Computed values

When AgPd$_{2}$S$_{3}$ in P-3m1 is calculated with r²SCAN, the net magnetization is 0.00 Bohr magnetons per atom. We ran GGA-PBE on Mg$_{2}$Zr$_{2}$S$_{5}$ in P-3m1 and found that its mass per unit volume is 3.54 g/cc, its decomposition energy (negative if stable) is 119 meV per atom, its E$_{coh}$ is 4.85 eV per atom and its total DOS at the Fermi energy is 0.53 per eV per atom. When VPdAu in Pnma is calculated with a learned potential, quasi-harmonic to first order, on a structure that the potential relaxed and DFT didn't, the orientationally averaged coefficient of linear thermal expansion α at room temperature from a machine-learned interatomic potential is 11.2 ×10⁻⁶ K⁻¹, the linear thermal expansivity α averaged over 300–1000 K with a machine-learned force field is 11.6 ×10⁻⁶ K⁻¹, the Grüneisen parameter γ at room temperature (MLIP) is 2.38, the thermal pressure coefficient at room temperature from a machine-learning potential is 6.33 MPa/K, the a-axis CTE at room temperature (MLIP) is 16.2 ×10⁻⁶ K⁻¹ and the α$_{b}$ (300 K, MLIP) is 5.5 ×10⁻⁶ K⁻¹. We ran r2SCAN+rVV10 on CsHf2Se3F3 in P-3 and found that its mass per unit volume is 6.13 g/cc, its decomposition energy (negative if stable) is 58 meV per atom and its E$_{coh}$ is 5.37 eV per atom.